Ti2ZrVSe8 (P-3m1, no. 164) / rVV10 / V/N 23 Å³ per atom
ordered Ge1.5Si1.5N4 (R3, no. 146), -0.5% biaxial strain in the (0001) plane / MACE-MPA-0 (machine-learned potential) / strain energy per atom 0.779 meV/atom / average in-plane normal stress (+ tensile, − compressive) -2.379 GPa